Computed values

Task: estimate the DFT (LDA) result for the (10-10) face of MgCdZnTe₃ in P6₃mc, #186 (7.7 Å thin film) (remark: doubtful: it includes the strain energy of another functional's geometry).
Answer: surface formation energy 0.39 J/m^2

Q: What does PET-MAD-S 1.6 (machine-learned potential) give for Ta₃V₂C₅ in Immm, #71 (remark: without LO-TO splitting)?
A: The highest-frequency Γ mode without LO–TO splitting is 665 cm⁻¹.

Q: What does DFT-PBEsol give for InGa2AsSb2 in P3m1?
A: The length of lattice vector a is 4.317 angstrom and the unit-cell parameter c is 10.63 angstrom.

Task: estimate the PW91 result for La₂FeAlO₆ in R-3, #148.
Answer: highest spin magnetic moment among all atomic sites 3.883 μ_B

Q: What does DFT (LDA) give for Be₂LaYO₅ in Cc, #9 (remark: doubtful: it includes the strain energy of another functional's geometry)?
A: The formation enthalpy is -3.51 eV atom⁻¹.

Q: What does DFT-PBEsol give for the (010) face of ZnBi in Pbca, #61 (7.9 Å thin film)?
A: The average nearest-neighbor distance is 2.704 angstrom, the film thickness measured between the outermost atomic centers is 5.690 angstrom and the shortest interatomic distance d_min is 2.629 angstrom.

Task: estimate the SevenNet-l3i5 (machine-learned potential) result for Al₂Sc₄InGaN₈ in Cmmm, #65.
Answer: bulk elastic modulus 208 GPa

Task: estimate the DFT-PBE result for the (010) surface of RuTiO4 in Cmmm (6.7 Å film).
Answer: work function φ 5.76 eV